Compound	Space group	Case	Method	Mean atomic volume [Å^3/atom]
lead magnesium mercury telluride (Pb$_3$MgHg$_2$Te$_6$)	Cmmm	-	r2SCAN	31.5
Na4MgSi2Se6	C2	-1% uniaxial strain along [100]	HSE06	23.5
strontium copper palladium phosphide (Sr$_2$CuPd$_3$P$_4$)	P$\bar{4}$m2	+3% (001) biaxial strain	r2SCAN	18.5
Pt-Ni-Al compound Pt$_2$Ni$_3$Al$_5$	C2/m	-	PBEsol	12.8